r2SCAN+U+rVV10 gives the (001) surface of Ti7F27 (P1) a specific surface energy of 0.10 J/m2.